Calculated properties

## β-Si3N4(0001) with NH2 and NH coverages of 6.0 and 6.0 nm⁻², etch step (*N)2(*NH)Si(SH) + HCl(g) → (*N)2(*NH)SiCl + H2S(g) (HCl replacing SH), in-plane cell area of 1.50 nm²
r2SCAN+rVV10 results
remark: the saddle may be that of another motion
Si-Cl distance at the transition state (a bond that the reaction forms): 3.48 Å
S-H distance at the transition state (a bond that the reaction forms): 1.41 Å
scissile Cl–H bond length in the transition structure: 1.93 angstrom
scissile Si–S bond length in the transition structure: 3.75 angstrom

## Si0.5Ge0.5(100) (2×1) reconstruction with one Cl on each atom of the dimers, etch step (*Si)SiCl3 + Cl(g) → *Si• + SiCl4(g) (Cl• breaking the last Si-Si back bond; once the site has reacted with 2 Cl2), starting site geometry: one Si bound to Cl (2.05 Å), Cl (2.06 Å), Cl (2.06 Å) and Si (2.46 Å), cell area: 1.22 nm²
r2SCAN+rVV10 results
remark: includes the strain of a crowded layer; one random arrangement of the alloy
silicon-chlorine distance in the transition-state geometry, for the bond that forms: 2.87 angstrom
Si···Si separation in the transition state, a bond that is broken: 2.54 angstrom
lower bound on the magnitude of the transition-state imaginary frequency: 233 cm-1

## Si(111) whose top-layer Si atoms each carry one F, etch step (*Si)SiF3 + Cl(g) → *Si• + SiClF3(g) (Cl• breaking the last Si-Si back bond; once the site has reacted with 2 F2), cell area 1.15 nm²
r2SCAN+rVV10 results
remark: an adsorbed atom starts beneath the surface
silicon-chlorine distance in the transition-state geometry, for the bond that forms: 2.82 angstrom
Si···Si separation in the transition state, a bond that is broken: 2.41 angstrom
lower bound on the magnitude of the transition-state imaginary frequency: 181 cm-1